| Formula | Symmetry | System | Method | Result |
|---|---|---|---|---|
| LiMg<sub>2</sub>FeO<sub>4</sub> | Pmn2<sub>1</sub> | - | r2SCAN+U+rVV10 | max. atomic moment 3.79 μB; μ_0M_s 0.00 T; energy of the lowest non-ferromagnetic order relative to the ferromagnetic state -3 meV per magnetic atom |
| double perovskite Ba2ScTaO6 | Fm-3m | - | r²SCAN | crystallographic density D<sub>x</sub> 7.09 g/cm3; decomposition energy (negative if stable) -103 meV per atom; cohesion energy 6.81 eV per atom |
| Ti3GeO8 | P2 | - | HSE06 | calculated VBM–CBM gap 3.8 eV |
| Ti<sub>2</sub>Ta<sub>2</sub>O<sub>9</sub> | Pmmn | temperature: 300 | Boltzmann equation in r2SCAN | average κ<sub>L</sub> at 300 K (BTE, r2SCAN) 5.71 W m⁻¹ K⁻¹; minimum over directions of the r2SCAN lattice thermal conductivity (LTC) at 300 K 2.91 W m⁻¹ K⁻¹; κ<sub>L</sub>,max/κ<sub>L</sub>,min (r2SCAN, 300 K) 3.1; r2SCAN average phonon linewidth-to-frequency ratio at 300 K 2.8 %; fraction of the phonon thermal conductivity carried by interband tunneling at 300 K (r2SCAN BTE) 7.53 % |
| TiVC<sub>2</sub> | Pmmn | - | r²SCAN | bulk modulus B<sub>0</sub> 292 GPa |
| Ba<sub>7</sub>SrCaSi<sub>12</sub>O<sub>15</sub>(CN<sub>2</sub>)<sub>6</sub>N<sub>8</sub> | P1 | - | PBE0 | high-frequency dielectric constant ε<sub>∞</sub> 2.98; wavenumber of the lowest optical phonon at the Γ point 17 cm-1; maximum phonon frequency ω<sub>max</sub> at Γ (with NAC) 2361 cm-1 |
| LaSiP<sub>2</sub>F | Pca2<sub>1</sub> | - | r²SCAN | E<sub>f</sub> -1.8 eV per atom |
| Ba<sub>2</sub>CaSb<sub>2</sub> | Pnma | - | r2SCAN+rVV10 | bulk modulus B<sub>0</sub> 27 GPa |
| Hf<sub>4</sub>C<sub>3</sub>Br<sub>2</sub> | P-3m1 | gap: HSE06, wavelength: 193, period: 100, width: 30, height: 150 | Meep, on r2SCAN | wire-grid extinction ratio (ER) at λ = 193 nm 36.4 dB; wire-grid transmittance T at λ = 193 nm 27 % |
| Y<sub>2</sub>Hf<sub>3</sub>N<sub>6</sub> | C2/m | - | r²SCAN | magnetization M 0.0 Bohr magnetons per atom |
| LaGaN<sub>2</sub> | P3<sub>1</sub>21 | - | HSEsol | calculated lowest direct bandgap 4.06 eV; crystallographic density D<sub>x</sub> 6.65 g/cm3; decomposition energy (negative if stable) 28 meV per atom |
| Na<sub>4</sub>InGa<sub>3</sub>Bi<sub>2</sub>Sb<sub>14</sub> | Pm | - | r2SCAN+rVV10 | calculated VBM–CBM gap 0.4 eV |
| Cu<sub>9</sub>Al<sub>3</sub>Ge | P-42m | - | r2SCAN, for the best-conducting or the mean polarisation | lowest plasmon energy for the electric field along the most conductive direction or averaged over directions 16.25 eV |
| Tl<sub>4</sub>Si<sub>2</sub>Te<sub>5</sub>Se | P-1 | - | r2SCAN+rVV10 | lattice contribution to the thermal conductivity along a at 300 K (Boltzmann transport, r2SCAN functional) 0.28 W m⁻¹ K⁻¹; κ<sub>L</sub> along b at 300 K (r2SCAN, phonon BTE) 0.22 W m⁻¹ K⁻¹; c-axis κ<sub>lat</sub> at 300 K from first-principles Boltzmann transport (r²SCAN) 0.25 W m⁻¹ K⁻¹; phonon MFP at 50% of cumulative κ<sub>L</sub> at 300 K from the Boltzmann transport equation with r2SCAN 14.9 nm; r2SCAN-BTE orientationally averaged lattice thermal conductivity at 300 K in the isotopically pure limit 0.26 W m⁻¹ K⁻¹; τ<sub>4ph</sub>⁻¹/τ<sub>tot</sub>⁻¹ for heat-carrying modes (r2SCAN-BTE, T = 300 K) 23.0 % |
| cubic ZnIn<sub>2</sub>S<sub>4</sub> | Fd-3m | - | r2SCAN+rVV10 | E<sub>f</sub> -0.8 eV per atom |
| InNb6N3 | P63/mmc | - | r²SCAN | crystallographic density D<sub>x</sub> 8.25 g/cm3; decomposition energy (negative if stable) 121 meV per atom; cohesion energy 6.36 eV per atom; total density of states (TDOS) at E<sub>F</sub> 0.51 per eV per atom |
| Sn<sub>6</sub>ON<sub>7</sub> | R3m | (11-23) facet | r²SCAN | specific surface energy 1.2 J m-2 |
| CuSiB<sub>6</sub> | Cmce | - | HSE06 | calculated VBM–CBM gap 1.6 eV |
| Tb3Al | R-3m | - | r²SCAN | bulk modulus B<sub>0</sub> 50 GPa |
| NaUF4 | P3 | - | r2SCAN+U | crystallographic density D<sub>x</sub> 6.76 g/cm3; decomposition energy (negative if stable) 4 meV per atom |
| ZnGa2SnN4 | P-42m | (101) surface | r²SCAN | specific surface energy 2.1 J m-2 |
| Lu<sub>4</sub>Ti<sub>3</sub>O<sub>12</sub> | P-1 | - | r²SCAN | rigidity modulus 92.6 GPa; elastic modulus (E) 239 GPa |
| Al<sub>3</sub>B<sub>4</sub> | R-3m | spin-orbit: if heavy | r2SCAN with the coupling to phonons | Sommerfeld constant from r2SCAN with any spin-orbit coupling correction included 3.62 mJ/(mol K²) |
| Na3HTe | Pnma | - | HSE06 | calculated VBM–CBM gap 3.2 eV |